Computed values

formula & symmetry & case & functional & remark & defect formation energy at mid-gap [eV] \\
\hline
ordered Ga$_{0.5}$Al$_{0.5}$Sb & P$\bar{4}$m2 & oxygen-on-antimony substitution (O$_{\mathrm{Sb}}$), in the growth that favours it most & r²SCAN+rVV10 with HSE06 band edges & further charges may be stable & 3.25 \\